First-principles data

- CoPd2 [P4/nmm], interstitial H: r2SCAN (remark: in a cell of 24 atoms) binding energy (BE) of one additional H atom 0.18 eV, lattice volume expansion due to a single hydrogen interstitial 3.3 Å3